r²SCAN+rVV10//rev-vdW-DF2 predicts that MoCp(CO)2(NO) adsorbed on Mo(110) (remark: the same calculation in rev-vdW-DF2 missed its lab check on binding energies; some starts fell apart, so it may be short-lived) has a harmonic Gibbs free energy of adsorption at 10 Pa and 200 °C of -5.18 eV, a harmonic Gibbs free energy of adsorption at 10 Pa and 300 °C of -4.84 eV and a harmonic Gibbs free energy of adsorption at 10 Pa and 400 °C of -4.50 eV.
r²SCAN+rVV10//rev-vdW-DF2 gives CH₃CH₂CH₃ on Ru(101̄1) (remark: the same calculation in rev-vdW-DF2 missed its lab check on binding energies) a harmonic Gibbs free energy of adsorption at 10 Pa and 200 °C of 0.47 eV, a harmonic Gibbs free energy of adsorption at 10 Pa and 300 °C of 0.69 eV and a harmonic Gibbs free energy of adsorption at 10 Pa and 400 °C of 0.91 eV.
rev-vdW-DF2 gives SiBr₃CH₃ on (131)-oriented C54 TiSi₂ with a mixed Si/Ti terminating layer (crystal axes chosen so that a < b < c) (remark: this method missed its lab check on binding energies) a harmonic Gibbs free energy of adsorption at 10 Pa and 200 °C of 0.12 eV, a harmonic Gibbs free energy of adsorption at 10 Pa and 300 °C of 0.37 eV and a harmonic Gibbs free energy of adsorption at 10 Pa and 400 °C of 0.62 eV.
r²SCAN+rVV10//rev-vdW-DF2 gives Cu(dmap)2 adsorbed on Cu(111) (dmap: 1-dimethylamino-2-propoxide) (remark: the same calculation in rev-vdW-DF2 missed its lab check on binding energies) a harmonic Gibbs free energy of adsorption at 10 Pa and 200 °C of -1.25 eV, a harmonic Gibbs free energy of adsorption at 10 Pa and 300 °C of -0.97 eV and a harmonic Gibbs free energy of adsorption at 10 Pa and 400 °C of -0.68 eV.
optB88-vdW//rev-vdW-DF2 gives C2H6 adsorbed on Si-terminated hexagonal MoSi2(10-11) (remark: the same calculation in rev-vdW-DF2 missed its lab check on binding energies) a harmonic Gibbs free energy of adsorption at 10 Pa and 200 °C of 0.64 eV, a harmonic Gibbs free energy of adsorption at 10 Pa and 300 °C of 0.82 eV and a harmonic Gibbs free energy of adsorption at 10 Pa and 400 °C of 1.00 eV.
r²SCAN+rVV10//rev-vdW-DF2 predicts that PH₃ on Ni/Si-terminated NiSi(111) (remark: the same calculation in rev-vdW-DF2 missed its lab check on binding energies) has a harmonic Gibbs free energy of adsorption at 10 Pa and 200 °C of 0.24 eV, a harmonic Gibbs free energy of adsorption at 10 Pa and 300 °C of 0.47 eV and a harmonic Gibbs free energy of adsorption at 10 Pa and 400 °C of 0.69 eV.
optB88-vdW//rev-vdW-DF2 predicts that the cyclo-CH(CH₂CH₃)CH₂CH₂CH₂CH₂ adsorption structure on Rh(111) (remark: the same calculation in rev-vdW-DF2 missed its lab check on binding energies) has a harmonic Gibbs free energy of adsorption at 10 Pa and 200 °C of 0.20 eV, a harmonic Gibbs free energy of adsorption at 10 Pa and 300 °C of 0.46 eV and a harmonic Gibbs free energy of adsorption at 10 Pa and 400 °C of 0.72 eV.
r²SCAN+rVV10//rev-vdW-DF2 gives CH₃CH(CH₃)NCHCHNC(CH₂)CH₃ on Ni-terminated δ-Ni₂Si(100), axes b < a < c (remark: the same calculation in rev-vdW-DF2 missed its lab check on binding energies) a harmonic Gibbs free energy of adsorption at 10 Pa and 200 °C of -1.88 eV, a harmonic Gibbs free energy of adsorption at 10 Pa and 300 °C of -1.53 eV and a harmonic Gibbs free energy of adsorption at 10 Pa and 400 °C of -1.18 eV.
RPBE//rev-vdW-DF2 predicts that RuCl₃ surface species on a RuAl(100) slab with aluminum termination (remark: the same calculation in rev-vdW-DF2 missed its lab check on binding energies; a bond is so stretched that an adsorbate may be little more than its pieces; some starts fell apart, so it may be short-lived) has a harmonic Gibbs free energy of adsorption at 10 Pa and 200 °C of -3.30 eV, a harmonic Gibbs free energy of adsorption at 10 Pa and 300 °C of -3.01 eV and a harmonic Gibbs free energy of adsorption at 10 Pa and 400 °C of -2.73 eV.
rev-vdW-DF2 gives CO₂ on Ir(211) (remark: this method missed its lab check on binding energies) a harmonic Gibbs free energy of adsorption at 10 Pa and 200 °C of 0.48 eV, a harmonic Gibbs free energy of adsorption at 10 Pa and 300 °C of 0.71 eV and a harmonic Gibbs free energy of adsorption at 10 Pa and 400 °C of 0.93 eV.
RPBE//rev-vdW-DF2 gives I atom adsorbed on the Al-terminated Al₃Ta(110) surface (remark: the same calculation in rev-vdW-DF2 missed its lab check on binding energies) a harmonic Gibbs free energy of adsorption at 10 Pa and 200 °C of -1.52 eV, a harmonic Gibbs free energy of adsorption at 10 Pa and 300 °C of -1.32 eV and a harmonic Gibbs free energy of adsorption at 10 Pa and 400 °C of -1.12 eV.
optB88-vdW//rev-vdW-DF2 gives HCl on Al/Rh-terminated RhAl(110) (remark: the same calculation in rev-vdW-DF2 missed its lab check on binding energies; some starts fell apart, so it may be short-lived) a harmonic Gibbs free energy of adsorption at 10 Pa and 200 °C of 0.64 eV, a harmonic Gibbs free energy of adsorption at 10 Pa and 300 °C of 0.83 eV and a harmonic Gibbs free energy of adsorption at 10 Pa and 400 °C of 1.01 eV.
rev-vdW-DF2 gives HCN on Al/Co-terminated CoAl(110) (remark: this method missed its lab check on binding energies) a harmonic Gibbs free energy of adsorption at 10 Pa and 200 °C of -1.03 eV, a harmonic Gibbs free energy of adsorption at 10 Pa and 300 °C of -0.77 eV and a harmonic Gibbs free energy of adsorption at 10 Pa and 400 °C of -0.51 eV.
r²SCAN+rVV10//rev-vdW-DF2 predicts that CH₃NH₂ on Al/Ni-terminated NiAl(110) (remark: the same calculation in rev-vdW-DF2 missed its lab check on binding energies) has a harmonic Gibbs free energy of adsorption at 10 Pa and 200 °C of 0.06 eV, a harmonic Gibbs free energy of adsorption at 10 Pa and 300 °C of 0.30 eV and a harmonic Gibbs free energy of adsorption at 10 Pa and 400 °C of 0.54 eV.
r²SCAN+rVV10//rev-vdW-DF2 gives NH3 adsorbed on Co/Si-terminated CoSi2(110) (remark: the same calculation in rev-vdW-DF2 missed its lab check on binding energies) a harmonic Gibbs free energy of adsorption at 10 Pa and 200 °C of 0.01 eV, a harmonic Gibbs free energy of adsorption at 10 Pa and 300 °C of 0.23 eV and a harmonic Gibbs free energy of adsorption at 10 Pa and 400 °C of 0.44 eV.